{"compound": "ZnI2 on Cu(111)", "method": "rev-vdW-DF2", "remark": "an adsorbate has partly split; close to its periodic image, so may depend on the cell's size; some starts fell apart, so it may be short-lived", "nearest surface Cu distance from adsorbate Zn [Å]": 2.45, "nearest surface Cu distance from adsorbate I [Å]": 2.70, "longest intra-adsorbate Zn-I bond length [Å]": 3.12}